Simulation summary

Crystal, Case, Functional, Remark, Result
low-quartz SiO₂(0001) with 9.7 geminal silanols per nm², "reaction O-H* + AlMe3 → O-AlMe2* + CH4 (first ligand exchange), surface supercell of 1.44 nm²", r2SCAN+rVV10, -, Bader charge on the reacting H atom in the transition state 0.47 e; Bader charge on the reacting Al atom in the transition state 2.43 e; Bader charge on the reacting C atom in the transition state -0.67 e
β-Si₃N₄(0001) with NH₂ at 6.0 × 10¹⁴ cm⁻² and NH at 6.0 × 10¹⁴ cm⁻², "reaction N-H* + N-Ta(NMe2)4* → (N)2Ta(NMe2)3* + HNMe2 (later ligand exchange; following N-H* + Ta(NMe2)5 → N-Ta(NMe2)4* + HNMe2; the grafted Ta is bonded to one NH of the surface), simulation cell of area 1.50 nm²", r2SCAN+rVV10, charges from the smooth valence density, net Bader charge of the reacting H at the TS 0.47 e; net Bader charge of the reacting Ta at the TS 2.58 e